Compound, Case, Theory, Remark, Result
amorphous HfO₂ surface with an OH density of 6.7 nm⁻², "reaction O-H* + Hf(NEtMe)4 → O-Hf(NEtMe)3* + HNEtMe (Hf(NEtMe)4 = tetrakis(ethylmethylamido)hafnium), surface cell area 1.19 nm², p = 10 Pa", transition-state theory on optB88-vdW//r²SCAN+rVV10, r2SCAN+rVV10 missed its lab check on sticking probabilities; an upper limit; crowded by its periodic images; includes a rearrangement of the surface; one patch of a glass that a learned potential made, "log10 of net reaction events per site per second at 150 °C, disregarding competing reactions 4.1; log10 of net reaction events per site per second at 250 °C, disregarding competing reactions 4.1; log10 of net reaction events per site per second at 350 °C, disregarding competing reactions 4.0; log10 of net reaction events per site per second at 450 °C, disregarding competing reactions 4.0"
bare W(110), "(cyclopentadienyl)tris(dimethylamido)hafnium adsorbed on a full inhibitor layer of butanethiol (bound by BuSH → C4H9S* + ½ H2; 6.1 per nm²), less one molecule per cell,, 1.48 nm² cell, gas at 10 Pa", transition-state theory on r²SCAN+rVV10, not checked against measurements; the reference layer relaxed to a lower form; with estimated vibrations, "log10 of the fractional coverage of physisorbed or chemisorbed intact molecules in equilibrium with the gas at 250 °C, not counting reactions -9.9"
clean TiN(100), "inhibitor layer of benzaldehyde (bound by benzaldehyde → benzaldehyde*), in-plane cell area 1.78 nm²", r²SCAN+rVV10, this method missed its lab check on layers' densities and losses; some of the full layer's molecules are radicals, "areal density at saturation (limit: no sites left, or further molecules bound more than 0.5 eV less strongly than the first) 2.2 molecules per nm²"
bare (0001) face of ruthenium, "reaction [C3H3N2]* + HfCl4 → Cl* + [C3H3N2]HfCl3* at a full inhibitor layer of imidazole (bound by imidazole → C3H3N2* + ½ H2; 4.4 per nm²), surface cell area 1.57 nm², p = 10 Pa", transition-state theory on optB88-vdW//r²SCAN+rVV10, "not checked against measurements; from a constrained structure, not a true saddle; the top may be a constrained point on the way into the layer; with estimated vibrations", "E_a(from adsorbed state, 250 °C) in the Arrhenius rate law 1.02 eV; log10 of the rate constant from the adsorbed state in s⁻¹ at 250 °C 3.3; lg(k_rev/s⁻¹), T = 250 °C 1.1; log10 of the forward rate per site in s⁻¹ at 250 °C, ignoring the reverse reaction 3.2"
amorphous SiO₂ surface with an OH density of 4.1 nm⁻², "reaction O-H* + Mo(MeCp)(CO)2(NO) → O-Mo(CO)2(NO)* + MeCpH (Mo(MeCp)(CO)2(NO) = dicarbonyl(methylcyclopentadienyl)(nitrosyl)molybdenum) at a full inhibitor layer of (dimethylamino)trimethylsilane (bound by SiMe3(NMe2) + H* → SiC3H9* + C2H7N; 2.8 per nm²), surface cell area 1.45 nm², p = 10 Pa", transition-state theory on optB88-vdW//r²SCAN+rVV10, "not checked against measurements; a higher saddle may lie on the way; a structure isn't fully relaxed; from a constrained structure, not a true saddle; one patch of a glass that a learned potential made; the slab has a lower form; with estimated vibrations", "log10 of net reaction events per site per second at 150 °C, disregarding competing reactions -35.4; log10 of net reaction events per site per second at 250 °C, disregarding competing reactions -28.9; log10 of net reaction events per site per second at 350 °C, disregarding competing reactions -24.4"
a-Al₂O₃ surface covered with fluorine at 7.2 atoms/nm², "reaction F* + Hf(MeCp)2Me(OMe) → OMe* + Hf(MeCp)2MeF (Hf(MeCp)2Me(OMe) = methoxo(methyl)bis(methylcyclopentadienyl)hafnium), surface cell area 2.22 nm², p = 10 Pa", transition-state theory on optB88-vdW//r²SCAN+rVV10, r2SCAN+rVV10 missed its lab check on sticking probabilities; a higher saddle may lie on the way; one patch of a glass that a learned potential made; the slab has a lower form, "E_a(from adsorbed state, 250 °C) in the Arrhenius rate law 1.24 eV; log10 of the rate constant from the adsorbed state in s⁻¹ at 250 °C 0.2; lg(k_rev/s⁻¹), T = 250 °C 7.2; log10 of the reaction probability per surface collision at 250 °C -0.2"
"Cu(100), with half a layer of Cl in fourfold hollows (c(2×2))", "reaction RuO4 → RuO3(Cl)* + O* (insertion of its Ru=O into the surface's bond to Cl, with what it took from the surface in brackets, in which further bonds part too), 1.01 nm² cell", r²SCAN+rVV10, the saddle may be that of another motion, Bader charge of the reacting Cl atom at the transition state -0.56 e; Bader charge of the reacting Ru atom at the transition state 2.12 e; Bader charge of the reacting O atom at the transition state -0.97 e